Computed values

We ran MACE-MPA-0 (machine-learned potential) on zinc-blende tin carbide and found that its mixing energy relative to Sn and C in the Fd-3m structure is 733.1 meV/atom.

We ran DFT (LDA) on SnC7 (P-43m) (remark: doubtful: it includes the strain energy of another functional's geometry) and found that its mixing energy relative to Sn and C in the Fd-3m structure is 1296 meV/atom.